Computed values

WO3 in non-crystalline form, reaction W-O + H2O → W-OH + H-O of one molecule with one W-O bond, at one 1.69 Å bond picked as typical, with the attacked W bonded to 5 O, and the leaving O to 1 W, before the molecule comes; r²SCAN+rVV10 (remark: a learned potential made the glass; its cells are open ones, with large voids); Bader charge on W at the site of attack 2.98 e; Bader effective charge of the departing O atom -0.78 e